MgAgCu2 in I-4m2
functional: PET-OMAD-S (machine-learned potential)
lowest optical phonon at the zone centre (negative if imaginary): 102.9 cm⁻¹

WSi5C6 in P3m1
functional: r2SCAN
formation energy: -0.14 eV per atom

K2MgH3F in Immm
functional: r2SCAN
electron effective mass: 0.54 electron masses

SnSi6C in P-42m
functional: MACE-MPA-0 (machine-learned potential)
bulk modulus: 74 GPa

Zn2Y2Cu2As3P in Cm
functional: r2SCAN
formation energy: -0.83 eV per atom

SiGe in Pnnm
functional: GFN1-xTB (tight binding)
volume: 23.2 Å³ per atom

SrPdF6 in R-3m
functional: PBEsol
remark: doubtful
hole mass (harmonic mean over directions): 4.870 m_e

barium bismuth oxide in P-1
functional: vdW-DF2
computed band gap: 0.00 eV